amorphous InGaZnO4, Ga atom (bonded to 4 O; 2.66 Å from the defect) at an O vacancy (charge +2; the missing O was bonded to 1 In, 2 Ga and 1 Zn; nearest metals In at 2.3 Å, Zn at 2.3 Å, Ga at 2.4 Å, Ga at 2.7 Å and Ga at 2.9 Å) by LAK on r²SCAN geometries (remark: such values missed their lab check; a learned potential made the glass; includes a lasting rearrangement of the glass) => NQCC C_Q for Ga-71 -16.0 MHz